formula; system; method; remark; log10 of the ratio of the uptake rate on Ru(0001) to that on SiOCH at 150 °C; log10 of the ratio of the uptake rate on Ru(0001) to that on SiOCH at 250 °C; log10 of the ratio of the uptake rate on Ru(0001) to that on SiOCH at 350 °C
bare Ru(0001) versus methylated amorphous SiO2 (a model of SiOCH), with 2.8 Si-CH3 and 1.4 OH per nm²; "initial uptake of (ethylcyclopentadienyl)(pyrrolyl)ruthenium after the inhibitor aniline (100 Pa; a full layer wherever it stays), 10 Pa precursor partial pressure"; transition-state theory on optB88-vdW//r2SCAN+rVV10 (no better than guessing on published processes); "r2SCAN+rVV10 missed its lab check on sticking probabilities; first steps on ideal surfaces, not a film's selectivity; one patch of a glass that a learned potential made; the slab may have a lower form; this approach missed its lab check on selectivity; uptake on Ru(0001) may be too high; uptake on SiOCH is rough"; 10.0; 8.2; 7.0